DFT results

r²SCAN+rVV10 gives the (101̄0) face of trigonal Hf₂ZrCN₂ in P3̄m1 (11.3 Å film) (remark: doubtful: it includes the strain energy of another functional's geometry) a surface formation energy of 3.14 J m⁻².